When substitutional Nb replacing one Ti atom at a depth of 4.2 Å beneath the TiN(100) surface is calculated with rev-vdW-DF2 (remark: this method missed its lab check on pure metals; run without spin, though it may be magnetic), the substitution energy of Nb for Ti relative to bulk Nb and bulk Ti is 1.52 eV.
When Zr on Al's site next to interstitial N in wurtzite AlN (P63mc) (charge -1, spin 1/2, about C1 symmetry, nucleus: N with 2 Al at 1.78 to 1.89 Å and 1 Zr at 2.04 Å, part of the defect and with the most spin) is calculated with PBEsol on HSE06 geometries (remark: this charge is never the stable one), the ¹⁴N Fermi contact hyperfine constant is 22.2 MHz, the ¹⁴N anisotropic hyperfine constant b (A∥ = a + 2b) is 18.7 MHz, the e²Qq/h (¹⁴N) is 3.08 MHz and the net spin within the atom's Voronoi cell is 0.383 electrons.
When Ge on Si's site next to S on Si's site in diamond cubic Si (Fd-3m) (charge +1, spin 1/2, about C3v symmetry, nucleus: Si with 4 Si at 2.35 to 2.36 Å, 7.97 Å from the atom with the most spin, mean of 3 alike) is calculated with DD-PBE0 on HSE06 geometries (remark: the isotropic part lacks core polarization), the ²⁹Si Fermi contact term is -11.4 MHz and the anisotropic ²⁹Si hyperfine constant b (A∥ = a + 2b) is -0.51 MHz.
When a Zn atom (bonded to 4 O at 1.87 to 2.11 Å) in In-Ga-Zn oxide (amorphous, 2:3:1 metal atomic ratio) (defect-free, melt-quenched sample 4) is calculated with HSE06 on r2SCAN geometries (remark: such values missed their lab check; a learned potential made the glass), the C_Q (e²qQ/h) of ⁶⁷Zn is 29.5 MHz.
When a Cl atom (in Cl4Hf; bonded to Hf, and to Ga of the surface; accepting an H bond from N) of reacted HfCl4 (turned into Cl4FHf (with F from the slab, on F and Ga)) on GaN(10-10), with one F on each top Ga and one H on each top N (coverage 1.01 per nm²) is calculated with HSE06 ΔSCF on r2SCAN+rVV10 geometries (remark: not checked against measurements; other products may be lower), the Cl 2p3/2 core-level shift (CLS) from the line of Cl bound to Hf in gas-phase HfCl4 is -0.74 eV.
We ran r2SCAN on HSE06 geometries on the F_O–La_Zr complex in ordered Hf0.5Zr0.5O2 (Pc) (polar orthorhombic phase, Hf and Zr in alternate (001) planes, charge +1, spin 1/2, on the O site with 2 Hf and 1 Zr at a mean 2.11 Å, about C1 symmetry, nucleus: O with 2 Zr at 2.03 to 2.18 Å and 1 Hf at 2.14 Å, 4.55 Å from the atom with the most spin) (remark: a lower, rearranged state exists) and found that its ¹⁷O quadrupolar coupling constant CQ is 1.15 MHz and its net spin within the atom's Voronoi cell is 0.024 electrons.
When Ge on Si's site near the interface of HfO2/SiO2 on Si(001) (1.2 Å into the amorphous SiO2 from interface 2, the first interface of SiO2 with HfO2, at a site bonded to 4 O) is calculated with hybrid DFT (HSE06) (remark: one site in one model), the total spin moment in charge state 0 is 0.00 μB, the minimum bond length at the Ge atom (Ge–O bond), charge state 0 is 1.717 angstrom and the IAO atomic charge of Ge for the defect in charge state 0 is 1.63 e.
When SiH3 adsorbed on Si-terminated RhSi(011) (MnP type, axes b < a < c) carrying 12.6 preadsorbed Si per nm² (periodic surface cell of 1.58 square nanometres) is calculated with r2SCAN+rVV10//rev-vdW-DF2 (remark: the same calculation in rev-vdW-DF2 missed its lab check on clean surfaces; an adsorbed state may be short-lived; the search may have missed a lower arrangement of the layer), the ΔE_ads relative to the clean surface (positive = weaker adsorption) is 0.52 eV.
When an O atom (bonded to 4 In; 2.98 Å from the defect) at an O vacancy holding one H (charge -1; as H on metal; the missing O was bonded to 2 In and 1 Zn; nearest metals In at 1.8 Å, In at 1.9 Å, Zn at 2.2 Å, Ga at 3.3 Å and Zn at 3.5 Å) in a-InGaZnO4 model prepared by cooling at 3 K/ps is calculated with DFT (r2SCAN) (remark: such values missed their lab check; a learned potential made the glass; it may ionize in a larger cell; metals trap two of the electrons, and in HSE06 such forms are almost never as stable as charge +1), the ¹⁷O quadrupole coupling C_Q (eQV_zz/h) is 3.13 MHz and the quadrupolar asymmetry parameter ηQ is 0.47.
When a surface O atom (bonded to H and Sn, and to Zn of the adsorbate; 0.1 Å above the adsorbate-free surface's top heavy atom; one of 2 alike) beside the adsorbed product of the step O-H* + O-ZnEt* → (O)2Zn* + C2H6 (earlier: ZnEt2 binds at O-H and loses Et as C2H6) on hydroxylated SnO2(110) surface of rutile carrying 4.7 terminal plus 4.7 bridging OH per nm² (adsorbed at a surface density of 0.78 × 10¹⁴ per cm²) is calculated with HSE06 ΔSCF on r2SCAN+rVV10 geometries (remark: its lab check passed, but had no case like this; the product may have lower forms), the O 1s binding energy (referenced to the vacuum level of the adsorbate-free surface, calibrated to one measured line) is 537.33 eV and the O 1s CLS relative to the substrate component is 1.30 eV.
We ran PBEsol on HSE06 geometries on Be_C in 4H-SiC (4H polytype, charge +1, spin 3/2, on the quasi-cubic site of C, about C3v symmetry, nucleus: Si with 3 C at 1.85 Å and 1 Be at 2.11 Å, 2.11 Å from the atom with the most spin) (remark: this charge is never the stable one) and found that its net spin within the atom's Voronoi cell is 0.208 electrons.
We ran r2SCAN with half a core hole on an O atom (neighbours Ga at 1.83 Å (which has 4 O), Zn at 2.04 Å (4 O), In at 2.13 Å (5 O), Zn at 2.32 Å (4 O); 2.01 Å from the defect) at an O vacancy (charge +2; the missing O was bonded to 1 In, 1 Ga and 2 Zn; nearest metals Zn at 1.9 Å, In at 2.4 Å, Zn at 2.8 Å, Ga at 2.8 Å and Ga at 3.6 Å) in amorphous In-Ga-Zn oxide (In:Ga:Zn = 2:1:1) (1 eV broadening, energy scale calibrated to ZnO's measured peak) (remark: such values missed their lab check; a learned potential made the glass; includes a lasting rearrangement of the glass) and found that its O K-edge XANES onset energy at σ = 0.25 Mb is 532.22 eV, its E_centroid (O K-edge XAS, 528–548 eV) is 538.70 eV, its O K-edge XAS peak position (1st of 3 peaks) is 535.5 eV, its energy of the 2nd of 3 peaks in the O K-edge XANES is 537.6 eV and its position of the 3rd of 3 oxygen K-edge X-ray absorption peaks is 547.0 eV.
When N on O's site next to a vacancy of La in hexagonal La2O3 (P-3m1) (charge +1, at a 4-fold site of O, C1 symmetry, local vibrational mode: the 2nd highest of 3, an asymmetric O-N-O stretch) is calculated with HSE06 at r2SCAN's lattice (remark: its lab check passed, but had no case like this), the ν_harm is 928 cm^-1.
We ran PBE0-D3(BJ)/SMD//B3LYP-D4 on the cleavage of the Si–O bond in the cluster model Si(NH2)(OH)2–OSiH3 of silicon oxynitride by OH⁻ and N(CH3)4⁺ in water (reactants plus 3 explicit H2O, preformed etchant complex conc. 1 M, associative mechanism, alt. to lowest path found) (remark: this method missed its lab check) and found that its overall free-energy barrier ΔG‡ (25 °C, largest climb from the reactants or any earlier minimum) is 67.4 kJ mol⁻¹.
When the band of the C-H stretch of CH3 bonded to N (the lower in wavenumber of 2 such; one mode per cell) at the reacting site after the step SiMe3(NMe2) → SiMe3* + NMe2* on clean monoclinic ZrO2(-111) surface (slab model with a cell area of 1.3 nm²) is calculated with rev-vdW-DF2 (remark: not checked against measurements; the product may have lower forms), the IR band intensity per simulation cell (electric field along the surface normal) is 9.9 km/mol.
We ran DFT (r2SCAN) on titanium-doped o-Hf0.5Zr0.5O2 (Pbcn), dopant content 12.5% of cation sites (on a (111) polar-phase template at +2% epitaxial strain, in its own energetically favored orientation, one Hf14Zr14Ti4O64 quasirandom configuration) (remark: not checked against measurements) and found that its energy relative to the polar orthorhombic Pca2_1 film is 0.7 meV per formula unit.
When the 84 O atoms in amorphous gallium zinc oxide with an atomic Ga:Zn ratio of 1:2 (defect-free, melt-quenched sample 7) is calculated with HSE06 on r2SCAN geometries (remark: such values missed their lab check; a learned potential made the glass), the average magnitude of the ¹⁷O quadrupole coupling constant C_Q over all O atoms is 4.01 MHz, the magnitude of the ¹⁷O quadrupole coupling constant C_Q averaged over the 48 atoms with 3 metal nearest neighbors is 4.82 MHz and the magnitude of the ¹⁷O quadrupole coupling constant C_Q averaged over the 36 atoms with 4 metal nearest neighbors is 2.93 MHz.
We ran r2SCAN on r2SCAN+rVV10 geometries on a C atom (in C11H10Co2O5; bonded to O and Co; one of 5 alike) of the adsorbed product of the step CCTBA → CO* + C11H10Co2O5* (CCTBA dissociates at its Co-C bond) on pristine Al(111) (adsorbed at a surface density of 0.91 × 10¹⁴ per cm²) (remark: the product may have lower forms) and found that its atoms-in-molecules (AIM) charge on C in the ground state is 0.93 e, its Bader charge on C in the core-hole state, including the charge of the hole is 0.25 e, its extra electrons in the adsorbate's Bader volumes with the core hole relative to the ground state (overestimate of charge transfer) is 0.90 and its spread of the C 1s initial-state shifts across like atoms (highest minus lowest) is 0.46 eV.
We ran optB88-vdW//rev-vdW-DF2 on H2 adsorbed on Si-terminated CoSi2(111) precovered with 10.8 H per nm² (periodic surface cell of 1.12 square nanometres) (remark: the same calculation in rev-vdW-DF2 missed its lab check on clean surfaces) and found that its E_ads (negative if bound) is -0.08 eV and its ΔE_ads relative to the clean surface (positive = weaker adsorption) is -0.01 eV.
We ran ωB97M-V/C-PCM//B3LYP-D4 on the breaking of the Al-Sb bond in a cluster model of AlSb, AlCl2(H2O)-SbH2, on reaction with OH⁻ in the aqueous phase (hydrolysis in 1 M etchant with 3 extra explicit solvent waters) (remark: this method missed its lab check; the metal has fewer neighbors than in many solids, so may react far more easily than its film; the metal may hold too few waters; ωB97M-V's barriers on metals are below measured ones) and found that its overall free-energy barrier ΔG‡ (25 °C, largest climb from the reactants or any earlier minimum) is 8.7 kJ mol⁻¹ and its log10 of the Eyring rate constant per bond (s⁻¹) at 25 °C and 1 M etchant is 11.3.
We ran hybrid DFT (HSE06) on Be_In in bixbyite In2O3 (charge +1, spin 1, on the In site with 6 O at a mean 2.19 Å, about C1 symmetry, nucleus: O with 3 In at 2.14 to 2.27 Å, with the most spin, mean of 2 alike) (remark: a lower, rearranged state exists) and found that its p contribution to the site's PAW-sphere spin magnetisation is 0.694 electrons.
We ran r2SCAN+rVV10 on a C atom (bonded to 3 H and C; 3.8 Å above the adsorbate-free surface's top heavy atom) of intact adsorbed AlEt3 on pristine Co(0001) (adsorbed at a surface density of 1.19 × 10¹⁴ per cm²) (remark: partly dissociated, with a bond stretched by over 18%; at best metastable, as a reacted form is lower) and found that its shortest C–H bond is 1.09 angstrom, its maximum C–H bond length is 1.10 angstrom and its bond distance R(C–C) is 1.53 angstrom.
We ran PBEsol on HSE06 geometries on the N_O–Va_O complex in zircon (ZrSiO4) (charge +2, spin 1/2, about Cs symmetry, nucleus: O with 1 Si at 1.63 Å and 2 Zr at 2.15 to 2.21 Å, 2.97 Å from the atom with the most spin, mean of 2 alike) and found that its ¹⁷O A_iso is -1.26 MHz, its A_dip(¹⁷O) (A∥ = A_iso + 2A_dip) is -1.58 MHz and its net spin within the atom's Voronoi cell is 0.008 electrons.
When an individual H atom on a defect-free, free-standing trigonal prismatic (1H) WS2 monolayer is calculated with RPBE-D3(0) on r2SCAN+rVV10 geometries (remark: barely checked against measurements), the E(host) + E(free atom) − E(host + atom) at the lowest-energy site is 0.46 eV and the relative energy at the most stable site, ½ H2 reference is 1.83 eV.